First-principles data

| crystal | system | theory | remark | result |
|---|---|---|---|---|
| amorphous InGaZnO4 of low density (4.75 g/cm³) | O atom (neighbours Ga at 1.86 Å (which has 4 O), Zn at 2.00 Å (3 O), Zn at 2.06 Å (4 O), In at 2.32 Å (6 O)), defect-free, quenched sample 8, 1 eV broadening, energy scale calibrated to ZnO's measured peak | LAK with a full core hole on r2SCAN geometries | not checked against measurements; a learned potential made the glass | O K-edge peak absorption cross section (single peak) 1.17 Mb |
| amorphous oxide of In and Ga in the atomic ratio 2:1 | O atom (neighbours Ga at 2.02 Å (which has 5 O), Ga at 2.02 Å (5 O), In at 2.11 Å (5 O), In at 2.36 Å (6 O); 3.03 Å from the defect) at an O vacancy (charge 0; the missing O was bonded to 2 In and 2 Ga; nearest metals In at 1.8 Å, Ga at 1.8 Å, In at 2.1 Å, Ga at 2.3 Å and Ga at 3.7 Å), 1 eV broadening, energy scale calibrated to ZnO's measured peak | LAK with a full core hole on r2SCAN geometries | not checked against measurements; a learned potential made the glass | oxygen K-edge photoabsorption cross section at peak 1 of 3 0.87 Mb; O K-edge absorption cross section at the 2nd of 3 peaks 0.80 Mb; maximum cross-section of the 3rd of 3 peaks in the O K-edge absorption spectrum 0.71 Mb |